Calculations on Li$_{2}$BaBiP [#107] with PET-OMat-S (machine-learned potential) yield an enthalpy of formation of -0.7 eV atom⁻¹.
Calculations on Zn2PBr [I-42d] with PBEsol yield a static dielectric constant of 13.